Relaxed structures from a DFT study of the etch step (*N)SiF3 + HF(g) + H2O(g) → *NH + H2O(g) + SiF4(g) (HF breaking the last Si-N back bond, with H2O as the proton's relay; once the site has reacted with 2 HF; the site also has a dative bond to *NH2) on β-Si3N4(10-10) with 4.5 NH2 and 4.5 NH per nm²

They can include metastable forms, forms that only their symmetry keeps from distorting, and reference structures, such as a clean host or a free molecule. Many lattices were held, and may come from another functional. Learned potentials proposed many of the starting structures, and made any amorphous part.

A slab (4 F, 33 H, 53 N, 1 O and 36 Si atoms), relaxed in r2SCAN+rVV10 with the first 48 atoms held:
127
Lattice="11.5584 0 0 -1.5723 11.451 0 0 0 25" pbc="T T F"
H 10.957 0.417 6
H 8.768 2.325 6
H 6.58 4.234 6
H 4.391 6.142 6
H 2.203 8.051 6
H 0.014 9.96 6
H 4.838 0.961 7.159
H 2.649 2.869 7.159
H 0.461 4.778 7.159
H 9.831 6.686 7.159
H 7.642 8.595 7.159
H 5.454 10.504 7.159
Si 10.872 0.317 7.477
Si 8.683 2.225 7.477
Si 6.495 4.134 7.477
Si 4.306 6.042 7.477
Si 2.118 7.951 7.477
Si -0.071 9.859 7.477
N 5.232 0.477 7.955
N 9.247 0.663 7.975
N 3.044 2.386 7.955
N 7.058 2.571 7.975
N 0.855 4.294 7.955
N 4.87 4.48 7.975
N 10.225 6.203 7.955
N 2.681 6.388 7.975
N 8.037 8.111 7.955
N 0.493 8.297 7.975
N 5.848 10.02 7.955
N 9.863 10.205 7.975
N 0.355 1.511 8.179
N 9.725 3.42 8.179
N 7.536 5.328 8.179
N 5.348 7.237 8.179
N 3.159 9.145 8.179
N 0.971 11.054 8.179
Si 1.998 1.187 8.629
Si -0.191 3.095 8.629
Si 9.18 5.003 8.629
Si 6.991 6.912 8.629
Si 4.803 8.82 8.629
Si 2.614 10.729 8.629
Si 6.138 1.516 8.997
Si 3.95 3.425 8.997
Si 1.761 5.333 8.997
Si -0.427 7.242 8.997
Si 8.943 9.15 8.997
Si 6.754 11.059 8.997
N 7.262 0.602 9.944
N 5.076 2.514 9.93
N 2.871 4.413 9.949
N 0.701 6.332 9.944
N 10.054 8.228 9.935
N 7.872 10.143 9.944
N 4.936 8.923 10.343
N 2.085 1.226 10.372
N -0.074 3.195 10.359
N 9.294 5.106 10.366
N 7.104 7.011 10.364
N 2.697 10.822 10.366
Si 1.052 2.271 11.307
Si 10.427 4.196 11.319
Si 8.231 6.103 11.327
Si 6.047 8.011 11.322
Si 3.9 9.954 11.277
Si 3.245 0.368 11.388
Si 5.224 2.663 11.642
Si 10.165 8.37 11.648
Si 7.395 0.771 11.669
Si 3.014 4.537 11.675
Si 0.841 6.445 11.664
H 0.905 8.761 11.726
Si 7.992 10.303 11.663
N 6.865 2.362 12.119
N 4.659 4.229 12.117
N 0.267 8.044 12.093
N 9.654 9.968 12.088
N 9.029 0.432 12.156
N 2.477 6.125 12.169
N 4.206 1.474 12.265
N 1.968 3.334 12.301
N -0.206 5.265 12.297
N 9.162 7.168 12.289
N 3.108 8.892 12.35
N 6.97 9.088 12.283
N 4.788 11.025 12.268
N 0.123 1.277 12.383
N 9.538 3.191 12.42
N 7.337 5.097 12.43
N 5.166 6.98 12.422
N 0.808 10.987 12.647
Si -0.87 11.158 12.747
Si 3.519 7.334 12.841
Si 10.073 1.604 12.874
Si 7.901 3.515 12.868
Si 5.684 5.399 12.856
H 2.679 9.429 13.095
H 2.197 2.942 13.208
H 0.027 4.898 13.21
H 4.457 11.096 13.223
H 4.04 1.463 13.264
H 9.119 7.068 13.295
H 6.728 9.132 13.263
H 0.636 8.559 13.547
F 2.719 10.748 14.42
N 5.338 5.194 14.533
O 0.911 8.915 14.48
N -0.821 10.904 14.528
N 10.089 1.349 14.589
N 7.816 3.219 14.57
N 3.15 7.438 14.564
Si 1.079 10.939 14.56
F 2.674 1.148 14.701
H 1.763 8.367 14.679
H 4.94 4.322 14.848
H -1.252 10.039 14.854
H 0.29 0.201 15.044
H 9.162 1.423 14.996
H 6.888 3.236 14.971
H 3.175 6.545 15.046
H 10.667 2.03 15.074
H 8.423 3.794 15.143
H 3.796 8.053 15.057
H -0.373 8.285 15.16
H 5.896 5.625 15.256
F 10.271 8.017 15.309
F 1.102 10.676 16.176

A slab (4 F, 33 H, 53 N, 1 O and 36 Si atoms), relaxed in r2SCAN+rVV10 with the first 48 atoms held:
127
Lattice="11.5584 0 0 -1.5723 11.451 0 0 0 25" pbc="T T F"
H 10.957 0.417 6
H 8.768 2.325 6
H 6.58 4.234 6
H 4.391 6.142 6
H 2.203 8.051 6
H 0.014 9.96 6
H 4.838 0.961 7.159
H 2.649 2.869 7.159
H 0.461 4.778 7.159
H 9.831 6.686 7.159
H 7.642 8.595 7.159
H 5.454 10.504 7.159
Si 10.872 0.317 7.477
Si 8.683 2.225 7.477
Si 6.495 4.134 7.477
Si 4.306 6.042 7.477
Si 2.118 7.951 7.477
Si -0.071 9.859 7.477
N 5.232 0.477 7.955
N 9.247 0.663 7.975
N 3.044 2.386 7.955
N 7.058 2.571 7.975
N 0.855 4.294 7.955
N 4.87 4.48 7.975
N 10.225 6.203 7.955
N 2.681 6.388 7.975
N 8.037 8.111 7.955
N 0.493 8.297 7.975
N 5.848 10.02 7.955
N 9.863 10.205 7.975
N 0.355 1.511 8.179
N 9.725 3.42 8.179
N 7.536 5.328 8.179
N 5.348 7.237 8.179
N 3.159 9.145 8.179
N 0.971 11.054 8.179
Si 1.998 1.187 8.629
Si -0.191 3.095 8.629
Si 9.18 5.003 8.629
Si 6.991 6.912 8.629
Si 4.803 8.82 8.629
Si 2.614 10.729 8.629
Si 6.138 1.516 8.997
Si 3.95 3.425 8.997
Si 1.761 5.333 8.997
Si -0.427 7.242 8.997
Si 8.943 9.15 8.997
Si 6.754 11.059 8.997
N 7.265 0.612 9.943
N 5.066 2.506 9.943
N 2.876 4.418 9.944
N 0.691 6.315 9.94
N 10.045 8.23 9.939
N 7.866 10.145 9.948
N 2.127 1.289 10.35
N -0.068 3.182 10.362
N 9.286 5.082 10.364
N 7.09 6.982 10.367
N 4.923 8.898 10.359
N 2.758 10.825 10.357
Si 3.287 0.408 11.292
Si 1.072 2.283 11.313
Si 10.427 4.181 11.314
Si 8.224 6.079 11.327
Si 6.033 7.979 11.334
Si 3.928 9.956 11.31
Si 7.416 0.788 11.663
Si 5.222 2.661 11.663
Si 3.015 4.558 11.665
Si 0.817 6.448 11.669
Si 10.165 8.344 11.666
H 0.888 8.702 11.733
Si 7.981 10.28 11.673
N 6.867 2.366 12.121
N 4.65 4.229 12.128
N 2.472 6.15 12.14
N 0.239 8.006 12.094
N 9.622 9.937 12.138
N 9.042 0.424 12.159
N 4.189 1.461 12.28
N 1.973 3.352 12.307
N -0.22 5.252 12.292
N 9.128 7.158 12.296
N 6.939 9.075 12.302
N 4.811 11.045 12.278
N 0.177 1.239 12.389
N 9.556 3.162 12.416
N 7.345 5.076 12.442
N 5.157 6.956 12.446
N 0.765 10.895 12.36
N 3.168 8.949 12.483
H 1.207 10.069 12.745
Si -0.861 11.106 12.769
Si 10.109 1.584 12.864
Si 7.921 3.497 12.887
Si 5.698 5.376 12.873
Si 3.506 7.323 12.878
H 2.263 2.928 13.182
H -0.057 4.941 13.239
H 7.21 8.703 13.203
H 5.001 10.723 13.216
H 4.231 1.218 13.263
H 9.293 6.912 13.265
H 2.956 9.467 13.334
N 10.152 1.332 14.584
N 7.873 3.194 14.585
N 5.518 5.052 14.558
N 3.14 7.311 14.587
N -0.855 10.828 14.577
H -1.305 9.929 14.767
F 2.422 1.036 14.914
H 4.624 4.719 14.889
H 1.708 8.657 14.936
H 0.08 0.093 14.963
H 9.23 1.4 15.007
H 6.961 3.403 14.981
H 2.803 6.437 14.969
F 10.363 7.905 14.95
H -0.293 8.329 14.952
O 0.879 9.18 14.966
F 2.527 10.882 14.961
H 10.735 2.023 15.053
H 8.564 3.714 15.116
H 5.953 5.648 15.248
H 3.859 7.672 15.204
Si 0.906 10.87 15.265
F 0.719 10.942 16.845

A slab (4 F, 33 H, 53 N, 1 O and 36 Si atoms), relaxed in r2SCAN+rVV10 with the first 48 atoms held:
127
Lattice="11.5584 0 0 -1.5723 11.451 0 0 0 25" pbc="T T F"
H 10.957 0.417 6
H 8.768 2.325 6
H 6.58 4.234 6
H 4.391 6.142 6
H 2.203 8.051 6
H 0.014 9.96 6
H 4.838 0.961 7.159
H 2.649 2.869 7.159
H 0.461 4.778 7.159
H 9.831 6.686 7.159
H 7.642 8.595 7.159
H 5.454 10.504 7.159
Si 10.872 0.317 7.477
Si 8.683 2.225 7.477
Si 6.495 4.134 7.477
Si 4.306 6.042 7.477
Si 2.118 7.951 7.477
Si -0.071 9.859 7.477
N 5.232 0.477 7.955
N 9.247 0.663 7.975
N 3.044 2.386 7.955
N 7.058 2.571 7.975
N 0.855 4.294 7.955
N 4.87 4.48 7.975
N 10.225 6.203 7.955
N 2.681 6.388 7.975
N 8.037 8.111 7.955
N 0.493 8.297 7.975
N 5.848 10.02 7.955
N 9.863 10.205 7.975
N 0.355 1.511 8.179
N 9.725 3.42 8.179
N 7.536 5.328 8.179
N 5.348 7.237 8.179
N 3.159 9.145 8.179
N 0.971 11.054 8.179
Si 1.998 1.187 8.629
Si -0.191 3.095 8.629
Si 9.18 5.003 8.629
Si 6.991 6.912 8.629
Si 4.803 8.82 8.629
Si 2.614 10.729 8.629
Si 6.138 1.516 8.997
Si 3.95 3.425 8.997
Si 1.761 5.333 8.997
Si -0.427 7.242 8.997
Si 8.943 9.15 8.997
Si 6.754 11.059 8.997
N 7.261 0.609 9.939
N 5.064 2.505 9.94
N 2.872 4.409 9.944
N 0.687 6.32 9.941
N 10.049 8.235 9.942
N 7.868 10.146 9.946
N 2.114 1.269 10.351
N -0.071 3.177 10.359
N 9.296 5.082 10.364
N 7.103 6.986 10.367
N 4.92 8.891 10.362
N 2.764 10.831 10.361
Si 3.284 0.406 11.292
Si 1.062 2.271 11.311
Si 10.429 4.174 11.315
Si 8.228 6.073 11.322
Si 6.031 7.97 11.331
Si 3.907 9.933 11.319
Si 7.393 0.767 11.662
Si 5.221 2.671 11.658
Si 3.011 4.551 11.667
Si 0.817 6.456 11.671
Si 10.171 8.349 11.668
Si 7.98 10.276 11.668
H 0.885 8.751 11.97
N 6.861 2.352 12.103
N 4.65 4.231 12.138
N 2.465 6.141 12.115
N 9.624 9.94 12.142
N 9.02 0.409 12.151
N 0.222 7.997 12.151
N 4.202 1.457 12.269
N 1.963 3.345 12.296
N -0.233 5.257 12.3
N 9.123 7.159 12.314
N 6.944 9.063 12.309
N 4.805 11.008 12.308
N 0.149 1.233 12.375
N 9.554 3.149 12.41
N 7.358 5.053 12.422
N 5.165 6.936 12.429
N 0.771 10.915 12.382
N 3.151 8.896 12.472
Si -0.858 11.117 12.774
Si 10.088 1.567 12.854
Si 7.918 3.474 12.873
Si 5.721 5.366 12.884
Si 3.522 7.273 12.878
H 7.32 8.607 13.133
H 1.282 10.446 13.12
H 5.239 10.511 13.077
H 2.144 3.011 13.235
H 0.032 4.878 13.199
H 9.479 6.727 13.159
H 4.131 1.349 13.272
H 2.873 9.385 13.316
N 10.114 1.268 14.57
N 7.854 3.151 14.566
N 5.627 5.072 14.582
N 3.302 7.043 14.57
N -0.882 10.852 14.576
H -0.99 9.854 14.768
F 1.933 1.507 14.862
H 2.353 6.974 14.919
H 9.78 11.301 14.864
H 9.193 1.368 14.989
H 6.935 3.336 14.961
H 4.703 5.243 14.966
H 10.738 1.898 15.069
H 8.54 3.652 15.12
H 6.304 5.572 15.147
H 3.892 7.532 15.229
O 1.443 10.251 15.25
H 0.826 8.787 15.363
F 0.356 7.958 15.458
Si 2.07 0.14 15.717
H 2.292 10.306 15.706
F 3.326 0.73 16.59
F -0.497 11.448 16.96

A slab (4 F, 33 H, 53 N, 1 O and 36 Si atoms), relaxed in r2SCAN+rVV10 with the first 48 atoms held:
127
Lattice="11.5584 0 0 -1.5723 11.451 0 0 0 25" pbc="T T F"
H 10.957 0.417 6
H 8.768 2.325 6
H 6.58 4.234 6
H 4.391 6.142 6
H 2.203 8.051 6
H 0.014 9.96 6
H 4.838 0.961 7.159
H 2.649 2.869 7.159
H 0.461 4.778 7.159
H 9.831 6.686 7.159
H 7.642 8.595 7.159
H 5.454 10.504 7.159
Si 10.872 0.317 7.477
Si 8.683 2.225 7.477
Si 6.495 4.134 7.477
Si 4.306 6.042 7.477
Si 2.118 7.951 7.477
Si -0.071 9.859 7.477
N 5.232 0.477 7.955
N 9.247 0.663 7.975
N 3.044 2.386 7.955
N 7.058 2.571 7.975
N 0.855 4.294 7.955
N 4.87 4.48 7.975
N 10.225 6.203 7.955
N 2.681 6.388 7.975
N 8.037 8.111 7.955
N 0.493 8.297 7.975
N 5.848 10.02 7.955
N 9.863 10.205 7.975
N 0.355 1.511 8.179
N 9.725 3.42 8.179
N 7.536 5.328 8.179
N 5.348 7.237 8.179
N 3.159 9.145 8.179
N 0.971 11.054 8.179
Si 1.998 1.187 8.629
Si -0.191 3.095 8.629
Si 9.18 5.003 8.629
Si 6.991 6.912 8.629
Si 4.803 8.82 8.629
Si 2.614 10.729 8.629
Si 6.138 1.516 8.997
Si 3.95 3.425 8.997
Si 1.761 5.333 8.997
Si -0.427 7.242 8.997
Si 8.943 9.15 8.997
Si 6.754 11.059 8.997
N 7.264 0.612 9.936
N 5.063 2.505 9.939
N 2.871 4.406 9.946
N 0.688 6.323 9.944
N 10.052 8.235 9.942
N 7.868 10.145 9.943
N 2.093 1.248 10.355
N -0.078 3.169 10.362
N 9.295 5.083 10.364
N 7.104 6.99 10.365
N 4.924 8.903 10.36
N 2.754 10.833 10.365
Si 3.263 0.39 11.305
Si 1.048 2.257 11.317
Si 10.42 4.167 11.313
Si 8.222 6.072 11.319
Si 6.025 7.969 11.326
Si 3.892 9.927 11.319
Si 7.392 0.764 11.657
Si 5.208 2.662 11.659
Si 3.006 4.541 11.671
Si 0.812 6.448 11.675
Si 10.171 8.348 11.67
Si 7.99 10.276 11.662
N 9.018 0.404 12.145
N 6.848 2.34 12.104
N 4.642 4.221 12.149
N 2.455 6.124 12.128
H 0.879 8.745 12.078
N 9.632 9.943 12.129
N 0.21 7.98 12.18
N 4.197 1.442 12.267
N 1.958 3.331 12.298
N -0.239 5.243 12.306
N 9.118 7.156 12.315
N 6.944 9.064 12.307
N 4.825 10.987 12.326
N 0.139 1.236 12.398
N 9.536 3.145 12.404
N 7.346 5.046 12.408
N 5.152 6.932 12.407
N 0.773 10.915 12.437
N 3.136 8.891 12.461
Si -0.864 11.117 12.807
Si 10.074 1.569 12.858
Si 7.902 3.471 12.868
Si 5.713 5.37 12.882
Si 3.51 7.279 12.869
H 5.411 10.379 12.901
H 9.515 6.686 13.121
H 7.321 8.604 13.128
H 2.152 2.989 13.233
H 0.098 4.806 13.155
H 1.332 10.63 13.24
H 4.015 1.4 13.262
H 2.912 9.387 13.324
H 3.819 11.299 13.991
N 10.057 1.29 14.574
N 7.812 3.157 14.562
N 5.628 5.117 14.587
N 3.293 7.062 14.568
N -0.999 10.868 14.59
O 3.14 10.915 14.58
H -1.17 9.88 14.769
H 9.672 11.37 14.83
F 2.174 1.261 14.865
H 6.891 3.367 14.941
H 2.337 6.902 14.861
H 9.126 1.374 14.972
H 4.726 5.396 14.968
H 10.664 1.915 15.1
H 8.499 3.644 15.127
H 6.346 5.601 15.115
H 3.702 7.757 15.181
H 3.147 11.367 15.433
F 0.885 9.911 15.761
Si 0.374 11.443 15.859
F 3.23 0.423 16.774
F 0.818 0.264 16.955

A slab (4 F, 33 H, 53 N, 1 O and 36 Si atoms), relaxed in r2SCAN+rVV10 with the first 48 atoms held:
127
Lattice="11.5584 0 0 -1.5723 11.451 0 0 0 25" pbc="T T F"
H 10.957 0.417 6
H 8.768 2.325 6
H 6.58 4.234 6
H 4.391 6.142 6
H 2.203 8.051 6
H 0.014 9.96 6
H 4.838 0.961 7.159
H 2.649 2.869 7.159
H 0.461 4.778 7.159
H 9.831 6.686 7.159
H 7.642 8.595 7.159
H 5.454 10.504 7.159
Si 10.872 0.317 7.477
Si 8.683 2.225 7.477
Si 6.495 4.134 7.477
Si 4.306 6.042 7.477
Si 2.118 7.951 7.477
Si -0.071 9.859 7.477
N 5.232 0.477 7.955
N 9.247 0.663 7.975
N 3.044 2.386 7.955
N 7.058 2.571 7.975
N 0.855 4.294 7.955
N 4.87 4.48 7.975
N 10.225 6.203 7.955
N 2.681 6.388 7.975
N 8.037 8.111 7.955
N 0.493 8.297 7.975
N 5.848 10.02 7.955
N 9.863 10.205 7.975
N 0.355 1.511 8.179
N 9.725 3.42 8.179
N 7.536 5.328 8.179
N 5.348 7.237 8.179
N 3.159 9.145 8.179
N 0.971 11.054 8.179
Si 1.998 1.187 8.629
Si -0.191 3.095 8.629
Si 9.18 5.003 8.629
Si 6.991 6.912 8.629
Si 4.803 8.82 8.629
Si 2.614 10.729 8.629
Si 6.138 1.516 8.997
Si 3.95 3.425 8.997
Si 1.761 5.333 8.997
Si -0.427 7.242 8.997
Si 8.943 9.15 8.997
Si 6.754 11.059 8.997
N 7.259 0.603 9.941
N 5.071 2.516 9.933
N 2.872 4.408 9.939
N 0.697 6.332 9.931
N 10.056 8.227 9.932
N 7.861 10.137 9.942
N 2.111 1.241 10.378
N -0.057 3.205 10.365
N 9.315 5.121 10.369
N 7.088 6.99 10.36
N 4.913 8.898 10.353
N 2.696 10.794 10.378
Si 1.063 2.277 11.309
Si 10.431 4.202 11.324
Si 8.227 6.096 11.319
Si 6.027 7.982 11.327
Si 3.888 9.92 11.312
Si 3.277 0.39 11.369
Si 5.233 2.684 11.648
Si 0.838 6.464 11.647
Si 10.181 8.36 11.648
Si 7.395 0.771 11.663
Si 3.031 4.558 11.655
Si 7.977 10.283 11.659
H 0.932 8.754 12.011
N 6.867 2.36 12.112
N 4.664 4.25 12.119
N 2.474 6.138 12.099
N 0.242 8.011 12.142
N 9.645 9.959 12.061
N 9.025 0.416 12.156
N 4.203 1.496 12.283
N 1.972 3.353 12.312
N -0.167 5.235 12.348
N 9.168 7.152 12.282
N 6.966 9.061 12.282
N 4.782 11.028 12.259
N 0.128 1.27 12.373
N 9.541 3.169 12.392
N 7.357 5.078 12.416
N 5.164 6.956 12.428
N 3.144 8.883 12.459
N 0.8 11.028 12.641
Si -0.906 11.144 12.738
Si 10.072 1.594 12.864
Si 7.916 3.501 12.874
H 0.454 4.604 12.865
Si 5.723 5.389 12.883
Si 3.519 7.279 12.875
H 2.353 2.89 13.132
H 4.449 1.168 13.21
H 8.892 7.254 13.251
H 6.92 8.943 13.285
H 2.838 9.389 13.282
H 4.744 10.876 13.257
H -0.511 6.178 13.998
H 0.205 7.483 14.295
Si 1.091 10.912 14.383
F 2.748 10.979 14.351
N -0.833 10.82 14.495
N 10.112 1.335 14.576
N 7.841 3.184 14.565
N 5.634 5.109 14.582
N 3.275 7.011 14.557
O -0.298 6.783 14.753
H -1.239 9.917 14.757
H 2.34 6.766 14.856
H 0.24 0.077 15.034
H 9.191 1.38 15.001
H 6.922 3.381 14.954
H 4.726 5.366 14.962
F 1.147 9.427 15.039
H 10.69 2.02 15.058
H 8.533 3.67 15.125
H 6.344 5.598 15.118
H 10.093 7.586 15.055
F 9.335 8.234 15.124
H 3.677 7.662 15.221
F 2.595 0.805 15.277

A slab (4 F, 33 H, 53 N, 1 O and 36 Si atoms), relaxed in r2SCAN+rVV10 with the first 48 atoms held:
127
Lattice="11.5584 0 0 -1.5723 11.451 0 0 0 25" pbc="T T F"
H 10.957 0.417 6
H 8.768 2.325 6
H 6.58 4.234 6
H 4.391 6.142 6
H 2.203 8.051 6
H 0.014 9.96 6
H 4.838 0.961 7.159
H 2.649 2.869 7.159
H 0.461 4.778 7.159
H 9.831 6.686 7.159
H 7.642 8.595 7.159
H 5.454 10.504 7.159
Si 10.872 0.317 7.477
Si 8.683 2.225 7.477
Si 6.495 4.134 7.477
Si 4.306 6.042 7.477
Si 2.118 7.951 7.477
Si -0.071 9.859 7.477
N 5.232 0.477 7.955
N 9.247 0.663 7.975
N 3.044 2.386 7.955
N 7.058 2.571 7.975
N 0.855 4.294 7.955
N 4.87 4.48 7.975
N 10.225 6.203 7.955
N 2.681 6.388 7.975
N 8.037 8.111 7.955
N 0.493 8.297 7.975
N 5.848 10.02 7.955
N 9.863 10.205 7.975
N 0.355 1.511 8.179
N 9.725 3.42 8.179
N 7.536 5.328 8.179
N 5.348 7.237 8.179
N 3.159 9.145 8.179
N 0.971 11.054 8.179
Si 1.998 1.187 8.629
Si -0.191 3.095 8.629
Si 9.18 5.003 8.629
Si 6.991 6.912 8.629
Si 4.803 8.82 8.629
Si 2.614 10.729 8.629
Si 6.138 1.516 8.997
Si 3.95 3.425 8.997
Si 1.761 5.333 8.997
Si -0.427 7.242 8.997
Si 8.943 9.15 8.997
Si 6.754 11.059 8.997
N 7.261 0.605 9.941
N 5.077 2.519 9.922
N 2.872 4.409 9.94
N 0.7 6.329 9.938
N 10.057 8.228 9.94
N 7.867 10.144 9.943
N 2.109 1.248 10.376
N -0.069 3.198 10.358
N 9.289 5.102 10.363
N 7.092 7 10.365
N 4.912 8.904 10.357
N 2.7 10.806 10.375
Si 1.071 2.298 11.313
Si 10.437 4.206 11.317
Si 8.234 6.106 11.324
Si 6.041 8.004 11.332
Si 3.894 9.941 11.309
Si 3.285 0.412 11.364
Si 5.246 2.693 11.626
Si 7.41 0.781 11.659
Si 3.034 4.57 11.657
Si 0.857 6.458 11.656
Si 10.186 8.367 11.659
Si 7.998 10.305 11.66
N 6.879 2.374 12.104
N 4.684 4.26 12.087
N 2.51 6.162 12.115
H 0.933 8.768 12.077
N 9.667 9.977 12.072
N 9.043 0.442 12.155
N 0.25 8.012 12.164
N 4.234 1.504 12.263
N 2.003 3.357 12.283
N -0.188 5.267 12.269
N 9.154 7.178 12.29
N 6.974 9.093 12.279
N 4.799 11.039 12.258
N 0.143 1.293 12.39
N 9.549 3.203 12.427
N 7.356 5.104 12.446
N 5.18 6.99 12.457
N 3.134 8.923 12.463
N 0.826 11.056 12.656
Si -0.884 11.165 12.753
Si 10.086 1.619 12.876
Si 7.911 3.52 12.87
Si 5.701 5.408 12.863
Si 3.523 7.331 12.901
H 4.479 1.169 13.185
H 2.167 3.043 13.232
H -0.205 5.143 13.273
H 9.041 7.13 13.295
H 6.918 8.975 13.282
H 2.794 9.45 13.259
H 4.751 10.891 13.257
H 0.242 7.39 13.886
Si 1.122 11.065 14.404
F 2.786 11.151 14.35
N 5.364 5.175 14.544
N -0.791 10.889 14.516
N 10.124 1.355 14.591
N 7.806 3.179 14.561
N 3.162 7.279 14.605
H 5.014 4.275 14.839
O 0.286 6.967 14.783
H -1.107 9.958 14.818
H 6.876 3.072 14.941
H 0.228 0.122 15.034
H 9.201 1.418 15.01
H 1.233 7.118 15.012
H 10.697 2.052 15.062
H 3.611 6.488 15.059
H 3.415 8.122 15.111
F 2.598 1.031 15.177
H 8.345 3.773 15.18
H 5.973 5.571 15.248
F 1.245 9.681 15.235
H -0.828 7.731 15.289
F 9.88 8.255 15.362

A slab (4 F, 33 H, 53 N, 1 O and 36 Si atoms), relaxed in r2SCAN+rVV10 with the first 48 atoms held:
127
Lattice="11.5584 0 0 -1.5723 11.451 0 0 0 25" pbc="T T F"
H 10.957 0.417 6
H 8.768 2.325 6
H 6.58 4.234 6
H 4.391 6.142 6
H 2.203 8.051 6
H 0.014 9.96 6
H 4.838 0.961 7.159
H 2.649 2.869 7.159
H 0.461 4.778 7.159
H 9.831 6.686 7.159
H 7.642 8.595 7.159
H 5.454 10.504 7.159
Si 10.872 0.317 7.477
Si 8.683 2.225 7.477
Si 6.495 4.134 7.477
Si 4.306 6.042 7.477
Si 2.118 7.951 7.477
Si -0.071 9.859 7.477
N 5.232 0.477 7.955
N 9.247 0.663 7.975
N 3.044 2.386 7.955
N 7.058 2.571 7.975
N 0.855 4.294 7.955
N 4.87 4.48 7.975
N 10.225 6.203 7.955
N 2.681 6.388 7.975
N 8.037 8.111 7.955
N 0.493 8.297 7.975
N 5.848 10.02 7.955
N 9.863 10.205 7.975
N 0.355 1.511 8.179
N 9.725 3.42 8.179
N 7.536 5.328 8.179
N 5.348 7.237 8.179
N 3.159 9.145 8.179
N 0.971 11.054 8.179
Si 1.998 1.187 8.629
Si -0.191 3.095 8.629
Si 9.18 5.003 8.629
Si 6.991 6.912 8.629
Si 4.803 8.82 8.629
Si 2.614 10.729 8.629
Si 6.138 1.516 8.997
Si 3.95 3.425 8.997
Si 1.761 5.333 8.997
Si -0.427 7.242 8.997
Si 8.943 9.15 8.997
Si 6.754 11.059 8.997
N 7.259 0.603 9.942
N 5.074 2.517 9.927
N 2.88 4.417 9.93
N 0.689 6.318 9.944
N 10.052 8.227 9.94
N 7.865 10.142 9.942
N 2.118 1.252 10.381
N -0.051 3.214 10.359
N 9.283 5.087 10.356
N 7.094 6.996 10.363
N 4.909 8.897 10.356
N 2.702 10.796 10.38
Si 1.061 2.295 11.309
Si 10.424 4.192 11.312
Si 8.223 6.083 11.315
Si 6.027 7.982 11.329
Si 3.892 9.922 11.32
Si 3.287 0.394 11.361
Si 5.252 2.7 11.634
Si 3.034 4.578 11.643
Si 7.401 0.775 11.663
Si 0.825 6.458 11.673
Si 10.187 8.347 11.662
Si 7.982 10.286 11.658
N 6.872 2.363 12.109
N 4.672 4.261 12.096
N 2.476 6.143 12.099
H 0.92 8.747 12.124
N 9.65 9.954 12.078
N 9.028 0.415 12.164
N 0.23 7.997 12.177
N 4.209 1.514 12.283
N 2.053 3.305 12.331
N -0.182 5.223 12.287
N 9.15 7.151 12.285
N 6.955 9.075 12.276
N 4.776 11.042 12.263
N 0.123 1.274 12.354
N 9.538 3.171 12.391
N 7.356 5.076 12.425
N 5.162 6.962 12.436
N 3.152 8.896 12.479
H 2.752 2.648 12.721
N 0.814 11.053 12.651
Si -0.897 11.154 12.722
Si 10.072 1.603 12.865
Si 7.917 3.501 12.888
Si 5.722 5.393 12.885
Si 3.512 7.284 12.886
H 4.539 1.123 13.159
H -0.395 5.204 13.279
H 9.225 6.909 13.264
H 6.922 8.93 13.275
H 2.804 9.399 13.287
H 4.785 10.859 13.257
H 1.534 3.698 13.876
Si 1.105 11.064 14.4
F 2.758 11.138 14.364
N -0.825 10.924 14.499
N 10.115 1.356 14.584
N 7.855 3.187 14.572
N 5.61 5.094 14.579
N 3.241 7.026 14.562
H 2.364 6.597 14.826
H -1.125 10.005 14.811
O 1.38 3.846 14.869
H 0.151 0.172 14.963
H 9.176 1.273 14.966
H 10.507 2.177 15.045
H 6.947 3.37 14.986
H 4.709 5.38 14.958
H 8.584 3.641 15.114
H 6.334 5.544 15.129
F 2.574 1.036 15.177
H 0.033 4.191 15.155
H 3.498 7.734 15.236
F 1.175 9.677 15.225
H 1.738 3.054 15.292
F 10.632 4.466 15.26
